r2SCAN+rVV10 predicts that cubic GaAs (-3% (111) biaxial strain) (remark: doubtful) has an average electron effective mass of 0.07 m_e. Experiment gives unstrained GaAs (F-43m) an electron mass of 0.07 m_e (band edge).
PBE+D3 gives wurtzite CdS [P6$_3$mc, #186] (under 6 GPa) an average electron effective mass of 0.14 m_e. In the lab, CdS (P63mc) at ambient pressure shows an electron mass of 0.2 m_e (300 K).
PBEsol gives ordered Cd$_{0.5}$Zn$_{0.5}$S [P6$_3$mc, #186] an average electron effective mass of 0.14 m_e.
LDA predicts that HfGeO$_4$ [Cmmm, #65] has an average electron effective mass of 0.34 m_e.
PBEsol predicts that AlInSc$_2$N$_4$ [Cmmm, #65] (remark: doubtful) has an average electron effective mass of 0.27 m_e.
rev-vdW-DF2 predicts that ordered Rb$_{0.5}$Li$_{0.5}$I [P4/mmm, #123] has an average electron effective mass of 0.33 m_e.
r2SCAN+rVV10 predicts that Cs$_2$GeCl$_6$ [Fm$\bar{3}$m, #225] has an average electron effective mass of 0.59 m_e.
r²SCAN gives rock salt LiCl an average electron effective mass of 0.48 m_e.
PBEsol predicts that B1 SrS (uniaxial strain ε = +1% along [001]) (remark: doubtful) has an average electron effective mass of 0.40 m_e.
PBE gives HfSiC$_2$ [R3m, #160] (-2.4% (0001) biaxial strain) (remark: doubtful) an average electron effective mass of 0.61 m_e.
PBEsol predicts that ordered In$_{0.5}$Al$_{0.5}$P [P$\bar{4}$m2, #115] has an average electron effective mass of 0.25 m_e.
r²SCAN predicts that C [Fd-3m] (-1.6% biaxial strain in the (001) plane) has an average electron effective mass of 0.38 m_e. When unstrained C (diamond, Fd-3m) is measured, the electron mass is 0.386 m_e (single crystal, conductivity, time-resolved cyclotron resonance).
WC predicts that perovskite TaKO$_3$ (-3.6% biaxial strain in (001), no Poisson relaxation) has an average electron effective mass of 0.37 m_e. Experiment gives unstrained TaKO3 (perovskite, Pm-3m) an electron mass of 0.8 m_e (density-of-states, Seebeck coefficient).
LDA gives GeC [R$\bar{3}$m, #166] (+3% [1$\bar{1}$00] uniaxial strain, lateral dimensions fixed) an average electron effective mass of 0.29 m_e.
PBEsol gives ZnSiN$_2$ [R$\bar{3}$m, #166] an average electron effective mass of 0.43 m_e.
PBE predicts that ordered Sn$_{0.375}$Si$_{0.625}$ [P$\bar{4}$3m, #215] has an average electron effective mass of 0.17 m_e.
TASK predicts that AuCs [Pm$\bar{3}$m, #221] has an average electron effective mass of 0.28 m_e.
r²SCAN predicts that antifluorite Rb$_2$S (+2.25% [001] uniaxial strain, lateral dimensions fixed) has an average electron effective mass of 0.36 m_e.
LDA predicts that PbPdHf [F$\bar{4}$3m, #216] has an average electron effective mass of 0.48 m_e.
PBE gives akimotoite (MgSiO$_3$) (under 12 GPa) an average electron effective mass of 0.41 m_e.
r2SCAN+rVV10 gives alpha-rhombohedral B (-3% (0001) biaxial strain) (remark: doubtful) an average electron effective mass of 0.93 m_e. Measurements on unstrained B (β-rhombohedral, R-3m) find an electron mass of 4.5 m_e.
PBE+D3(BJ) gives CaAl2Si2-type Mg$_2$BaAs$_2$ an average electron effective mass of 0.36 m_e.
PBE gives Li2ZrN2 [P-3m1] (-0.8% biaxial strain in the (0001) plane) an average electron effective mass of 0.68 m_e.
LAK predicts that periclase (MgO) (uniaxial strain ε = +1.6% along [001]) has an average electron effective mass of 0.37 m_e.
LDA predicts that YGa$_2$N$_3$ [I$\bar{4}$m2, #119] has an average electron effective mass of 0.20 m_e.
PBEsol predicts that ordered Sc$_{0.5}$Ga$_{0.5}$N [R$\bar{3}$m, #166] (under 4 GPa) has an average electron effective mass of 0.48 m_e.
TASK gives MgGeN$_2$ [R$\bar{3}$m, #166] an average electron effective mass of 0.44 m_e.
GLLB-SC gives beta-SiC (under 3 GPa) an average electron effective mass of 0.30 m_e. As measured, SiC (zincblende, F-43m) at ambient pressure has an electron mass of 0.31 m_e.
PBE gives fluorite-type HgF$_2$ (under 3 GPa) an average electron effective mass of 0.28 m_e.
MS2 predicts that LiScS2 [R-3m] (at 4 GPa) has an average electron effective mass of 0.49 m_e.
r²SCAN gives fluorite CdF$_2$ (+0.8% (001) biaxial strain) an average electron effective mass of 0.40 m_e. Experiment gives unstrained CdF2 (Fm-3m) an electron mass of 0.4 m_e.
GLLB-SC predicts that HfSiO$_4$ [I4$_1$/amd, #141] (under 12 GPa) (remark: doubtful) has an average electron effective mass of 1.92 m_e.